DFT results

compound & case & functional & remark & energy change on reaction, starting from the free gas and the gas-free glass (negative when favoured) [eV] \\
\hline
borophosphosilicate glass with three B and two P to 14 Si (modelled as Si28B6P4O75) & reaction B-O + NH3 → B-NH2 + H-O of one molecule with one B-O bond, mean over 3 typical bonds & r²SCAN+rVV10 & this method missed its lab check on reaction energies; the glass is a bond-switching model & 0.10 \\